Calculated properties

CaFeRuB2 in I-4m2; r²SCAN; resistivity × MFP, worst axis 525 ×10⁻¹⁶ Ω m²; spin polarisation of the current -73 %
Co3N in P6322; r²SCAN; 3d orbital population per Co atom (occupied states) 7.7; Co 3d-band center vs. EF (occupied states) -2.60 eV; 2p orbital population per N atom (occupied states) 4.3; N 2p-band center vs. EF (occupied states) -7.51 eV